Compound, Case, Theory, Remark, Result
clean Ru(0001), "reaction RuO4 → RuO3* + O* at a full inhibitor layer of butyl(dimethylamino)dimethylsilane (bound by SiMe2(nBu)(NMe2) → SiC8H20N* + ½ H2; 1.9 per nm²), less one molecule per cell,, 1.57 nm² periodic slab model", optB88-vdW//r2SCAN+rVV10, not checked against measurements; an unconfirmed saddle, "ETS relative to the separated reactants -4.78 eV; ΔE‡ shift of the TS level by the inhibitor (inhibited − uninhibited, best site on each) -0.22 eV"
amorphous Al2O3 surface bearing 7.2 OH groups per nm², "reaction O-H* + BCl3 → O-BCl2* + HCl, 1.11 nm² periodic slab model", r2SCAN+rVV10, this method missed its lab check on barriers; a lower path may exist; one patch of a glass that a learned potential made; other bonds change too; the saddle may be that of another motion; the slab has a lower form, ETS relative to the separated reactants -1.22 eV
"methylated amorphous SiO2 (a model of SiOCH), with 2.8 Si-CH3 and 1.4 OH per nm²", "reaction O-H* + Ta(NMe2)5 → O-Ta(NMe2)4* + HNMe2 (Ta(NMe2)5 = pentakis(dimethylamido)tantalum) at a full inhibitor layer of bis(dimethylamino)dimethylsilane (bound by SiMe2(NMe2)2 + H* → SiC4H12N* + C2H7N; 0.7 per nm²), 1.45 nm² cell", ωB97M-V//r2SCAN+rVV10, "not checked against measurements; from a constrained structure, not a true saddle; one patch of a glass that a learned potential made; the slab may have a lower form", "ETS relative to the separated reactants 0.24 eV; activation energy Ea referenced to the adsorbed state 1.09 eV; ΔE‡ shift of the TS level by the inhibitor (inhibited − uninhibited, best site on each) 1.09 eV"
clean (100) surface of TiN, "reaction [C2H5O]* + Ru(EtCp)2 → EtCp* + [C2H5O]Ru(EtCp) (Ru(EtCp)2 = bis(ethylcyclopentadienyl)ruthenium) at a full inhibitor layer of ethanol (bound by EtOH → C2H5O* + ½ H2; 6.7 per nm²), 1.78 nm² periodic slab model", r2SCAN+rVV10, "not checked against measurements; from a constrained structure, not a true saddle", ETS relative to the separated reactants 7.99 eV; activation energy Ea referenced to the adsorbed state 8.62 eV
amorphous Si3N4 with 4.3 NH2 and 4.3 NH per nm², "reaction N-H* + RuCp2 → N-Ru(C5H5)* + CpH (RuCp2 = bis(cyclopentadienyl)ruthenium) at a full inhibitor layer of acetic acid (bound by AcOH + NH2* → C2H3O2* + NH3; 4.3 per nm²), less one molecule per cell,, 1.16 nm² cell", rev-vdW-DF2//r2SCAN+rVV10, not checked against measurements; its edge-sharing tetrahedra may be unusually reactive; one patch of a glass that a learned potential made; the slab has a lower form, "ETS relative to the separated reactants 2.67 eV; activation energy Ea referenced to the adsorbed state 3.36 eV; ΔE‡ shift of the TS level by the inhibitor (inhibited − uninhibited, best site on each) 0.95 eV; reaction energy before product desorption, relative to the separated reactants 1.90 eV; energy of the separated products relative to the separated reactants 2.34 eV"
amorphous HfO2 surface bearing 6.7 OH groups per nm², "reaction [C2F3O2]* + Hf(NMe2)4 → NMe2* + [C2F3O2]Hf(NMe2)3* (Hf(NMe2)4 = tetrakis(dimethylamido)hafnium) at a full inhibitor layer of CF3COOH (bound by CF3COOH + OH* → C2O2F3* + H2O; 4.2 per nm²), less one molecule per cell,, 1.19 nm² periodic slab model", r2SCAN+rVV10, "not checked against measurements; from a constrained structure, not a true saddle; one patch of a glass that a learned potential made; the constraint may raise the top", ETS relative to the separated reactants -0.53 eV; activation energy Ea referenced to the adsorbed state 0.42 eV
clean W(110), "reaction Ru(EtCp)2 → C14H17Ru* + H* (by C-H scission; Ru(EtCp)2 = bis(ethylcyclopentadienyl)ruthenium) at a full inhibitor layer of pyridine (bound by pyridine → C5H4N* + ½ H2; 4.7 per nm²), less one molecule per cell,, 1.48 nm² periodic slab model", r2SCAN+rVV10, "not checked against measurements; the inhibitors move aside, over an unknown barrier", "ETS relative to the separated reactants 0.09 eV; activation energy Ea referenced to the adsorbed state 1.39 eV; ΔE‡ shift of the TS level by the inhibitor (inhibited − uninhibited, best site on each) 4.11 eV; reaction energy before product desorption, relative to the separated reactants -0.64 eV"
hydrogenated amorphous silicon carbonitride (SiCN:H) with 39% H (modelled as Si36N22C28H54), "reaction Si-N + HF → Si-F + H-N of one molecule with one Si-N bond, at one 1.72 Å bond picked as typical, with the attacked Si bonded to 3 N and 1 C, and the leaving N to 1 H and 2 Si at angles of 118° and 128° to the bond", rev-vdW-DF2 on r2SCAN+rVV10 geometries, "barely checked against measurements; the glass is a bond-switching model; other bonds change too; probably about 0.2 eV too low, to judge by coupled cluster on molecules; the highest of 3 saddles; a higher saddle may lie on the way", E(TS) − E(free molecule) − E(empty glass) 0.64 eV; E_act with respect to the molecule's most favorable state next to the bond 0.96 eV
bare Mo(110), "reaction MoCl5 → MoCl4* + Cl* at a full inhibitor layer of butylamine (bound by BuNH2 → C4H10N* + ½ H2; 5.9 per nm²), less one molecule per cell,, 1.54 nm² cell", rev-vdW-DF2//r2SCAN+rVV10, not checked against measurements; the top may be a constrained point on the way into the layer, ETS relative to the separated reactants -0.81 eV
amorphous InGaZnO4 surface bearing 6.9 OH groups per nm², "reaction O-[C3H9Si]* + HfCl4 → O-HfCl3* + [C3H9Si]Cl at a full inhibitor layer of (dimethylamino)trimethylsilane (bound by SiMe3(NMe2) + H* → SiC3H9* + C2H7N; 3.4 per nm²), 1.16 nm² periodic slab model", r2SCAN+rVV10, not checked against measurements; one patch of a glass that a learned potential made; the slab has a lower form, "ETS relative to the separated reactants 1.49 eV; activation energy Ea referenced to the adsorbed state 1.87 eV; reaction energy before product desorption, relative to the separated reactants 1.41 eV; energy of the separated products relative to the separated reactants -0.02 eV"
"amorphous WO3 with an OH density of 4.1 nm⁻², as a model of native W oxide", "reaction O-H* + Hf(NMe2)4 → O-Hf(NMe2)3* + HNMe2 (Hf(NMe2)4 = tetrakis(dimethylamido)hafnium) at a full inhibitor layer of acetic acid (bound by AcOH + OH* → C2H3O2* + H2O; 3.4 per nm²), 1.46 nm² periodic slab model", optB88-vdW//r2SCAN+rVV10, "not checked against measurements; from a constrained structure, not a true saddle; may be too low, as electrons probably enter the slab's coarsely sampled conduction band; one patch of a glass that a learned potential made; the true top may be higher", "ETS relative to the separated reactants -1.09 eV; activation energy Ea referenced to the adsorbed state 0.79 eV; ΔE‡ shift of the TS level by the inhibitor (inhibited − uninhibited, best site on each) 0.37 eV"
amorphous Si36O75H6 cell representing SiO2 with one OH per six silicon atoms, "reaction Si-O + NH3 → Si-NH2 + H-O of one molecule with one Si-O bond, local geometry of one site selected for a low transition state: Si–O 1.64 Å, Si–O–Si 120°, 4 O nearest neighbours at the attacked Si, 2 Si at the leaving O", r2SCAN on r2SCAN+rVV10 geometries, "barely checked against measurements; the glass is a bond-switching model; probably about 0.2 eV too low, to judge by coupled cluster on molecules", E(TS) − E(free molecule) − E(empty glass) 0.54 eV; E_act with respect to the molecule's most favorable state next to the bond 0.90 eV
amorphous Ta2O5 surface bearing 4.7 OH groups per nm², "reaction Hf(OiPr)4 → Hf(OiPr)3* + OiPr* (Hf(OiPr)4 = tetraisopropoxohafnium), 1.27 nm² periodic slab model", ωB97M-V//r2SCAN+rVV10, r2SCAN+rVV10 missed its lab check on barriers; crowded by its periodic images; one patch of a glass that a learned potential made; the saddle may be that of another motion; the slab has a lower form, ETS relative to the separated reactants -2.05 eV